Calculations on TiCrN2 (P4/mmm, no. 123) with MACE-MPA-0 (machine-learned potential) yield an E_f of -1.08 eV/atom.